Calculated properties

We ran r²SCAN+rVV10 on Zn3Se2S (space group P3m1) and found that its net magnetization is 0.00 μ_B/atom.
We ran HSE on λ-tantalum pentoxide and found that its net magnetization is 0.00 μ_B/atom.
We ran GGA-PBEsol on NbAs (niobium arsenide) (space group Pmmn) and found that its net magnetization is 0.00 μ_B/atom.
We ran r²SCAN on Ac₂I₃Li (space group I4/mmm) and found that its net magnetization is 0.00 μ_B/atom.
When Cs₂PdTl₂ (space group I4/mmm) is calculated with optB86b-vdW, the net magnetization is 0.00 μ_B/atom.
When BaTc₂₈Ti₃₀ (space group P4/mmm) is calculated with r²SCAN, the net magnetization is 0.01 μ_B/atom.
We ran r²SCAN+rVV10 on ordered FeGa₂.₅Al₀.₅ (space group C2/m) and found that its net magnetization is 0.00 μ_B/atom.
We ran r²SCAN on LiCa4YMg2S8 (space group C2/m) and found that its net magnetization is 0.00 μ_B/atom.
When As₄IO₁₂Rb₃Ta₂ (space group P2₁/c) is calculated with r²SCAN, the net magnetization is 0.00 μ_B/atom.
We ran r²SCAN on Ti2TaO3 (space group P4/mmm) and found that its net magnetization is 0.00 μ_B/atom.
When CoSiTe (space group Pbca) is calculated with r²SCAN+rVV10, the net magnetization is 0.00 μ_B/atom.
We ran r²SCAN on KHfO(AsO4) (space group Pna21) and found that its net magnetization is 0.00 μ_B/atom.
We ran r²SCAN+rVV10 on B₈Ir₈K₅ (space group I4/mmm) and found that its net magnetization is 0.00 μ_B/atom.
We ran r²SCAN on Pd5PbAs (space group P4/mmm) and found that its net magnetization is 0.00 μ_B/atom.
We ran r²SCAN on BiK₁₆O₄₈V₁₅ (space group Pm) and found that its net magnetization is 0.00 μ_B/atom.
When CuF₂₄In₄Li₉ (space group R3̄) is calculated with HSE06+D3, the net magnetization is 0.00 μ_B/atom.
We ran r²SCAN on Be2TiO4 (space group R-3) and found that its net magnetization is 0.00 μ_B/atom.
We ran r²SCAN on β-tungsten and found that its net magnetization is 0.00 μ_B/atom.
When Fe3Ni9Zn2P7 (space group P-6) is calculated with r²SCAN, the net magnetization is 0.00 μ_B/atom.
We ran r²SCAN+rVV10 on CsIn₅Ni₃ (space group P6/mmm) and found that its net magnetization is 0.00 μ_B/atom.
We ran r²SCAN on Al₁₈Ga₃Nb₅ (space group Cmmm) and found that its net magnetization is 0.00 μ_B/atom.
We ran r²SCAN on Fe₃Ge₂Mn₃ (space group P6̄m2) and found that its net magnetization is 1.33 μ_B/atom.
When Ac3MgIr (space group R3m) is calculated with GGA-PBEsol, the net magnetization is 0.00 μ_B/atom.
We ran r²SCAN on BaCuGa (space group I41md) and found that its net magnetization is 0.00 μ_B/atom.